DFT results

CaSnO₃ (calcium stannate) (Imma, No. 74) was studied in r2SCAN, where its integrated molar absorption coefficient of the strongest IR line equals 508 km/mol per formula unit, its volume-normalised total infrared band strength equals 59.79 km/mol per Å³, its strength of the most intense infrared absorption line normalised to the summed strength of all lines equals 14 % and its highest zone-centre vibrational wavenumber excluding the longitudinal-optical (LO) shift equals 753 1/cm.
Within r2SCAN+rVV10, Rb₂Ga₁₂Se₁₃ (P6̄, No. 174) is found to have an integrated molar absorption coefficient of the strongest IR line of 1479 km/mol per formula unit, a volume-normalised total infrared band strength of 4.56 km/mol per Å³, a strength of the most intense infrared absorption line normalised to the summed strength of all lines of 40 % and a highest zone-centre vibrational wavenumber excluding the longitudinal-optical (LO) shift of 308 1/cm.